Crystal & System & Method & Remark & Shortest bond from adsorbate F to surface Al [Å] \\
\hline
F2 adsorbed on bare α-Al2O3(0001) & coverage 0.73 per nm², reacted: split into 2 × F (on Al), 1 F-F bond opened & r2SCAN+rVV10 & the gap nearly closes, so it's sensitive to the cell and method & 1.65 \\